Calculated properties

Within r2SCAN meta-GGA, GdLa4O7(01-12) surface (No. 166) is found to have a surface energy σ of 0.6 J m-2.